Simulation summary

RPBE on r2SCAN geometries gives an B atom inserted into amorphous Zr$_{41}$Si$_{11}$N$_{48}$ (relaxed from the largest voids, site-averaged) (remark: the same calculation in r2SCAN missed its lab check; a learned potential made the glass; single hops understate the barrier to diffusion) a minimum single-hop barrier of 1.01 eV and a saddle-point energy of the lowest-barrier hop relative to bulk B of 1.59 eV.
PBEsol on r2SCAN geometries gives an extra Pt atom in amorphous W39Si23N38 (relaxed from the largest voids, mean over sites) (remark: the same calculation in r2SCAN missed its lab check; a learned potential made the glass; single hops understate the barrier to diffusion) a minimum single-hop barrier of 1.54 eV and a saddle-point energy of the lowest-barrier hop relative to bulk Pt of 1.49 eV.
PBEsol on r2SCAN geometries predicts that an extra Mg atom in amorphous Zr41Si11N48 (relaxed from the largest voids, mean over sites) (remark: the same calculation in r2SCAN missed its lab check; a learned potential made the glass; other atoms move most in some hops; some hops don't start from their lowest state; the glass settled further at some sites; single hops understate the barrier to diffusion) has a minimum single-hop barrier of 1.05 eV and a saddle-point energy of the lowest-barrier hop relative to bulk Mg of 1.01 eV.
RPBE on r2SCAN geometries predicts that an extra Be atom in amorphous Pd80Si20 (relaxed from the largest voids, mean over sites) (remark: the same calculation in r2SCAN missed its lab check; a learned potential made the glass; single hops understate the barrier to diffusion) has a minimum single-hop barrier of 0.58 eV.
r²SCAN gives an Nb atom inserted into amorphous Cu$_{50}$Zr$_{50}$ (relaxed from the largest voids, site-averaged) (remark: this method missed its lab check; a learned potential made the glass; other atoms move most in some hops; single hops understate the barrier to diffusion) a minimum single-hop barrier of 0.77 eV.
PBEsol on r2SCAN geometries gives an V atom inserted into amorphous MoN (relaxed from the largest voids, site-averaged) (remark: the same calculation in r2SCAN missed its lab check; a learned potential made the glass; single hops understate the barrier to diffusion) a minimum single-hop barrier of 1.27 eV and a saddle-point energy of the lowest-barrier hop relative to bulk V of -0.07 eV.
r²SCAN predicts that an Bi atom inserted into amorphous Ta$_2$N (relaxed from the largest voids, site-averaged) (remark: this method missed its lab check; a learned potential made the glass; single hops understate the barrier to diffusion) has a minimum single-hop barrier of 2.70 eV.
RPBE on r2SCAN geometries gives an Bi atom inserted into amorphous Ti$_{35}$Al$_{15}$N$_{50}$ (relaxed from the largest voids, site-averaged) (remark: the same calculation in r2SCAN missed its lab check; a learned potential made the glass; a lower path may be missing; the glass settled further at some sites; other atoms move most in some hops; single hops understate the barrier to diffusion) a minimum single-hop barrier of 2.62 eV and a saddle-point energy of the lowest-barrier hop relative to bulk Bi of 4.53 eV.
RPBE on r2SCAN geometries gives an La atom inserted into amorphous Zr$_{41}$Si$_{11}$N$_{48}$ (relaxed from the largest voids, site-averaged) (remark: the same calculation in r2SCAN missed its lab check; a learned potential made the glass; other atoms move most in some hops; single hops understate the barrier to diffusion) a minimum single-hop barrier of 1.96 eV.
RPBE on r2SCAN geometries predicts that an extra Mg atom in amorphous Ru70Ta30 (relaxed from the largest voids, mean over sites) (remark: the same calculation in r2SCAN missed its lab check; a learned potential made the glass; other atoms move most in some hops; some hops don't start from their lowest state; single hops understate the barrier to diffusion) has a minimum single-hop barrier of 1.69 eV.
RPBE on r2SCAN geometries predicts that an Nb atom inserted into amorphous W$_{39}$Si$_{23}$N$_{38}$ (relaxed from the largest voids, site-averaged) (remark: the same calculation in r2SCAN missed its lab check; a learned potential made the glass; the glass settled further at some sites; other atoms move most in some hops; single hops understate the barrier to diffusion) has a minimum single-hop barrier of 1.63 eV.
r²SCAN gives an extra Na atom in amorphous Ru46W28N26 (relaxed from the largest voids, mean over sites) (remark: this method missed its lab check; a learned potential made the glass; the glass settled further at some sites; other atoms move most in some hops; single hops understate the barrier to diffusion) a minimum single-hop barrier of 1.56 eV and a saddle-point energy of the lowest-barrier hop relative to bulk Na of 2.02 eV.